First-principles data

Task: estimate the HSE06 on r2SCAN geometries result for an H atom (neighbours Ga at 1.72 Å (which has 4 O), Zn at 1.78 Å (3 O); nearest O at 2.64 and 2.66 Å) at an O vacancy holding one H (charge +1; as H on metal; the missing O was bonded to 1 Ga and 3 Zn; nearest metals Ga at 1.9 Å, Zn at 2.1 Å, Zn at 2.7 Å, Zn at 3.3 Å and Zn at 3.4 Å) in InGaZnO₄ (amorphous, low density, 5.53 g/cm³) (remark: such values missed their lab check, which had only other elements; a learned potential made the glass; the sign means little, as η is near 1).
Answer: electric quadrupole coupling constant C_Q of the ²H nucleus -0.037 MHz and quadrupole asymmetry parameter η 0.89